{"compound": "Mg-doped tetragonal (P42/nmc) ZrO2 with Mg on 3.12% of cation sites and compensating vacancies on 1.56% of O sites", "system": "polar-phase (111) in-plane lattice, ε∥ = +2%, this phase in its lowest-energy epitaxial orientation, single quasirandom Zr31MgO63 supercell", "method": "LDA", "remark": "not checked against measurements; the tetragonal cell is distorted, and is tetragonal only on average", "mean electronic dielectric constant": 5.43}
{"compound": "hexagonal GaN", "system": "point defect Mg_Ga, 1×10²⁰ cm⁻³ of defects in the -1 charge state, neglecting phonon-carrier scattering", "method": "r2SCAN + T-matrix and Boltzmann transport", "remark": "this method missed its lab check on dopants that give free carriers", "average phonon-defect scattering rate at 1 THz due to the mass difference only [ns⁻¹]": 0.018, "average phonon-defect scattering rate at 1.5 THz due to the mass difference only [ns⁻¹]": 0.092, "average phonon-defect scattering rate at 2 THz due to the mass difference only [ns⁻¹]": 0.28, "average phonon-defect scattering rate at 3 THz due to the mass difference only [ns⁻¹]": 1.4, "average phonon-defect scattering rate at 4 THz due to the mass difference only [ns⁻¹]": 4.9, "average phonon-defect scattering rate at 6 THz due to the mass difference only [ns⁻¹]": 37}
{"compound": "gaseous PdMe⁺", "system": "singlet, cation of: methylpalladium", "method": "ωB97X-D3(BJ)", "interatomic distance d(Pd-C) [Å]": 1.953}
{"compound": "wurtzite AlN with substitutional Zn (4.17% of cations) and substitutional O (4.17% of anions)", "system": "stress-free, Al46Zn2N46O2 SQS supercell, one configuration", "method": "PBEsol", "remark": "the same calculation in r2SCAN+rVV10 missed its lab check", "ordinary component of the high-frequency dielectric tensor, E ⊥ c": 4.54, "high-frequency dielectric constant parallel to the c axis": 4.77}
{"compound": "InSb-I", "system": "point defect Fe_i", "method": "r2SCAN+rVV10 with HSE06 band edges", "remark": "an unsure finite-size correction; a lower state may be missing; spin-orbit coupling matters here, and is left out; less sure for a partly filled d or f shell; a charge may not be stable; this method missed its lab check", "double donor level (+/2+) above Ev [eV]": 0.03, "double donor level (+/2+) below Ec [eV]": 0.33}
{"compound": "neutral Li atom interacting with a neutral Mn atom in vacuum", "system": "lowest state identified, spin-unrestricted SCF", "method": "scalar-relativistic CCSD(T)", "remark": "unlike r2SCAN's", "net number of unpaired spins at a separation of 0.45 Å": 2, "net number of unpaired spins at a separation of 0.5 Å": 2, "net number of unpaired spins at a separation of 0.6 Å": 2, "net number of unpaired spins at a separation of 0.7 Å": 2, "net number of unpaired spins at a separation of 0.8 Å": 2, "net number of unpaired spins at a separation of 0.9 Å": 2}
{"compound": "bare RuAl(110)", "system": "C atom (in CH3; bonded to 3 H, and to 2 Ru of the surface) of reacted SiMe3F (split into C2H6FSi (on Ru) and CH3 (on Ru)), coverage 1.00 per nm²", "method": "RPBE ΔSCF on r2SCAN+rVV10 geometries", "remark": "not checked against measurements; other products may be lower", "core-level C 1s binding-energy shift (relative to C bonded to 3 H and Si in gaseous SiMe3F, after adding the adsorbate-free surface's work function) [eV]": -1.59}
{"compound": "interstitial H near the interface of nitrided SiO2 on the polar faces of 4H-SiC", "system": "1.0 Å into the 4H-SiC from interface 1, the Si face, (0001), of 4H-SiC against nitrided SiO2, bonded to 1 C + 1 Si at charge +1, bonded to 2 Si at charge -1", "method": "HSE06", "remark": "one site in one model; shallow levels aren't counted; its depth differs with its charge", "stable charge state in the p-type limit (EF at the top of the 4H-SiC valence band) [e]": 1, "thermodynamically stable charge state with the Fermi level at the 4H-SiC CBM [e]": -1}
{"compound": "defective WZ ZnO with an uncompensated vacancy fraction of 4.17% on the O sublattice", "system": "Zn48O46 supercell, zero stress", "method": "r2SCAN+rVV10", "mass density ρ [g cm⁻³]": 5.845, "effective frequency of polar phonons polarized perpendicular to c [cm-1]": 394, "effective frequency of polar phonons polarized along c [cm-1]": 379}
{"compound": "2H-MoSe2", "system": "point defect In_Mo", "method": "r2SCAN+rVV10", "indium Bader net charge at a total defect charge of +1 [e]": 1.14, "indium Bader net charge at a total defect charge of -2 [e]": 1.19}
{"compound": "amorphous In-Zn mixed oxide with a molar In-to-Zn ratio of 1:3", "system": "O atom (bonded to 1 In and 2 Zn; 1.75 Å from the defect) at interstitial H (charge +1; as a hydroxyl; nearest metals Zn at 2.5 Å, In at 2.6 Å, Zn at 2.6 Å, Zn at 2.6 Å and Zn at 2.6 Å)", "method": "r2SCAN", "remark": "such values missed their lab check; a learned potential made the glass", "NQCC C_Q for ¹⁷O [MHz]": 2.95, "quadrupolar asymmetry parameter ηQ": 0.54}
{"compound": "gas-phase reaction SeEt2 + HF → SeEtF + C2H6", "method": "CCSD(T)//PBE0-D3(BJ)", "remark": "not checked against measurements; the barrier from the reactants' complex may be much higher", "one-step activation enthalpy at 298 K relative to the separated reactants [kJ mol⁻¹]": 312.1}
{"compound": "clean, fully strained Si0.75Ge0.25(001)-2×1, lattice-matched in plane to Si (strain −1.0%)", "system": "reaction Si2H6(g) → Si2H5* + H* (dissociative adsorption; Si2H5 goes to the Ge atom and H to the Si atom) at the two atoms of one dimer (bare Si and bare Ge), 2.36 nm² simulation cell", "method": "transition-state theory on HSE06-D3(BJ)//r2SCAN+rVV10", "remark": "r2SCAN+rVV10 missed its lab check on barriers; one random arrangement of the alloy", "base-10 logarithm of the rate constant (s⁻¹) at 800 °C, with the adsorbed state as the initial state": 10.0, "base-10 logarithm of the rate constant (s⁻¹) at 1000 °C, with the adsorbed state as the initial state": 10.3}
{"compound": "monoclinic OsSi2", "space_group": "C2/m, monoclinic", "system": "crystal structure from r²SCAN, cell edges b, c, a in order of increasing length", "method": "r2SCAN + Boltzmann transport with a constant mean free path", "remark": "this method missed its lab check; it has a gap, or nearly one, in some functional, so may be no metal; a component's sign depends on the scattering that is assumed; the bands' parts of the mean Hall coefficient nearly cancel, so unequal scattering could change even its sign; so anisotropic that a polycrystal's value can lie far from the mean", "orientation-averaged normal Hall coefficient at 295 K (low field, negative for n-type conduction) [×10⁻¹⁰ m³/C]": -1.20}
{"compound": "Sc in place of Hf at the 180° domain wall on (100) in polar orthorhombic (Pca21) HfO2", "system": "with the tetragonal pattern kept and the polar layers in register, charge -1, defect at (0, 0, 0) of the non-polar parent's cell, one defect per 51 Å² of wall", "method": "r2SCAN on r2SCAN+rVV10 geometries", "remark": "not checked against measurements; the fixed cell favours places midway through a step; uncorrected for its images' field, which can attract the wall", "defect–domain-wall binding energy (positive = attractive) [eV]": 0.010}
{"compound": "reaction AlH2(NiPr2)(g) → AlH2(g) + NiPr2(g)", "method": "ωB97M-V//ωB97X-D3(BJ)", "remark": "not checked against measurements", "bond cleavage energy at 0 K [eV]": 4.05}